At the r²SCAN on r²SCAN+rVV10 geometries level, a C atom (bonded to H and 2 N; C-N 1.33 Å) of intact adsorbed 1,2,4-triazole on dehydrated a-SiO2 (strained, exposed Si sites, 1.4 free OH nm⁻²) (adsorbed at an areal density of 0.69/nm²) (remark: one small patch, and a learned potential made the glass; the surface is metastable, as it has a lower form) shows a ground-state Bader charge of C of 1.12 e.